r²SCAN run on oxygen interstitial defect in a-In-Zn-O, In/Zn = 1/3, at a site where it rests at charge 0 as a peroxide ion, with O bonded to Zn at 2.01 Å, Zn at 2.09 Å, In at 2.21 Å, and O bonded to Zn at 1.97 Å, In at 2.15 Å (remark: a learned potential made the glass; not checked against measurements, and a related check on crystals missed; a single hole may be bound too weakly; one site in one model) finished: effective U of the defect = -0.42 eV
DD-PBE0 on HSE06 geometries run on zinc-blende GaP (F-43m), Zn on Ga's site next to a vacancy of P, charge +1, spin 1/2, about C3v symmetry, nucleus: P with 4 Ga at 2.32 to 2.39 Å, 2.32 Å from the atom with the most spin, mean of 6 alike (remark: this charge is never the stable one; the isotropic part lacks core polarization) finished: ³¹P isotropic hyperfine interaction a_iso = 4.18 MHz, b(³¹P) (A∥ = a + 2b) = 3.70 MHz
r2SCAN+rVV10 run on fluorinated rutile SnO2(110) slab with 9.3 surface F per nm², reaction Sn* + 4 F* + CH3SH(g) → Sn vacancy + SnF3(SCH3)(g) + HF(g) at a top Sn atom (originally bonded to 5 O and 1 F), in-plane supercell area: 1.29 nm2 (remark: this method missed its lab check on which materials etch; sensitive to the slab's thickness) finished: overall reaction energy, normalised to the number of atoms removed = 5.61 eV
PBEsol on HSE06 geometries run on cubic Y2O3, hafnium–aluminum defect pair (HfY–AlY), charge 0, spin 1/2, on the Y site with 6 O at a mean 2.28 Å and the Y site with 6 O at a mean 2.28 Å, about C1 symmetry, nucleus: Y with 6 O at 2.24 to 2.38 Å, 3.79 Å from the atom with the most spin finished: Voronoi atomic spin population ρ = 0.102 electrons
r2SCAN+rVV10 run on Si(001)-(2×1) surface terminated with hydrogen except at the reaction site, band of the Si-Cl stretch of Cl bonded to Si (mixed with the motion of the slab's own bonds; rock of SiH3 bonded to Si; one mode per cell) at the reacting site after the step SiH3Cl(g) → SiH3* + Cl* (at the two atoms of one dimer (bare Si and bare Si)), slab model with a cell area of 2.4 nm² (remark: not checked against measurements; the product may have lower forms) finished: out-of-plane IR intensity per cell = 8.4 km/mol
optB86b-vdW on r2SCAN geometries run on NbSi2 (P6222), interstitial Co (remark: not checked against measurements) finished: Co defect formation energy (reference: elemental bulk Co) = 0.92 eV
DD-r2SCAN run on 3C-SiC (F-43m), Sc on Si's site, in its lowest form at each charge (remark: not checked against measurements) finished: minimum principal component of the elastic dipole tensor for q = 0 (positive = expansive) = 13.5 eV, intermediate eigenvalue of the elastic dipole tensor in charge state 0 (positive for lattice expansion) = 14.1 eV, largest principal value of the elastic dipole tensor in charge state 0 (positive for lattice expansion) = 14.1 eV
harmonic transition-state theory on rev-vdW-DF2 run on reaction AlH3(N(CH3)3)* → AlH2(N(CH3)3)* + H* on Al/Ir-terminated IrAl(110) precovered with 9.8 F per nm², periodic surface cell of 1.02 square nanometres (remark: this method missed its lab check on clean surfaces' barriers; the surface itself rearranges; a bond is so stretched that an adsorbate may be little more than its pieces; the layer rearranges into a lower form than its reference; it may split as it lands; the layer has a lower arrangement that the search missed; counts from the reactant's rearranged layer; the top may be too high, as its layer is in a higher form than the reactant's; the search may have missed a lower arrangement of the layer; may include a further rebuilding of the surface; may be too fast, as any rise to the separated fragments isn't counted) finished: log10 k_fwd (s⁻¹) at 200 °C = 8.9, log10 k_fwd (s⁻¹) at 300 °C = 9.6, log10 k_fwd (s⁻¹) at 400 °C = 10.2
RPBE ΔSCF on r2SCAN+rVV10 geometries run on Ru(0001) fully covered with fcc-site H, C atom (in a molecule with no bond to the surface; bonded to 2 H and 2 C; one of 4 alike) of intact adsorbed HexSH, adsorbed at an areal density of 0.99/nm² (remark: its lab check passed, but had no case like this; the hole is probably overscreened in this small cell) finished: C 1s core-level binding energy relative to EF (calibrated against one experimental peak) = 284.31 eV
GGA-PBEsol run on β-Si3N4(0001) with NH2 and NH coverages of 6.0 and 6.0 nm⁻², band of the bend of CH bonded to two C (the 5th highest in wavenumber of 9 such; 2 modes per cell) at the reacting site after the step N-H* + SiPh(OMe)3 → N-SiPh(OMe)2* + MeOH, slab model with a cell area of 1.5 nm² (remark: such values missed their lab check in r2SCAN+rVV10; the product may have lower forms) finished: intensity-weighted centroid of the harmonic frequencies = 968 cm-1
optB86b-vdW on r2SCAN geometries run on V2N (P-31m), interstitial Ag (remark: not checked against measurements) finished: Ag defect formation energy (reference: elemental bulk Ag) = 6.69 eV
LAK on r2SCAN geometries run on V-substituted Ge (Fd-3m, dopant site fraction 3.12%, dopant density 1.4×10²¹ cm⁻³), periodic arrangement of neutral dopant atoms, undoped bulk r2SCAN cell dimensions, without spin-orbit coupling, E_CBM evaluated at L (remark: not checked against measurements) finished: height of the valence-band maximum (VBM) above the Fermi energy = 0.282 eV, εc − εF = 1.337 eV
r²SCAN run on intergranular diffusion of Zn along the Σ5 (210)[001] symmetrical tilt boundary in fcc Ir (remark: this method missed its lab check) finished: segregation energy from the energetically most favorable site in bulk iridium (negative if exothermic) = -0.21 eV
r2SCAN+rVV10 run on β-ZrF4(100) + 1 ZrF4 unit, reaction Zr* + 4 F* + CF3COOH(g) → ZrF3(CF3COO)(g) + HF(g) at the added Zr atom (originally bonded to 6 F), in-plane supercell area: 1.54 nm2 (remark: this method missed its lab check on which materials etch) finished: overall reaction energy, normalised to the number of atoms removed = 2.29 eV
r2SCAN+rVV10//rev-vdW-DF2 run on hydrogen loss from adsorbed HCOOH (HCOOH* → COOH* + H*) on the Rh(111) slab carrying 1.9 preadsorbed C5H4Me groups per nm², periodic surface cell of 1.57 square nanometres (remark: the same calculation in rev-vdW-DF2 missed its lab check on clean surfaces' barriers; the slab's lower magnetic state isn't used; the clean surface's cell may differ in width; the clean surface's value is doubtful) finished: ΔEa,app (covered − clean), with gas-phase reference states = 0.05 eV
r2SCAN+rVV10 run on (101)-oriented α-cristobalite SiO2 with a single-silanol surface concentration of 4.9 × 10¹⁴ cm⁻², Cl atom (in Cl3HW; bonded to W; Cl-W 2.27 Å) of the adsorbed product of the step O-WCl4* + AlHMe2 → O-WHCl3* + AlMe2Cl (earlier: WCl5 binds at O-H and loses Cl as HCl), adsorbed at an areal density of 0.61/nm² (remark: the product may have lower forms) finished: perpendicular height above the outermost heavy atom of the adsorbate-free substrate = 2.9 Å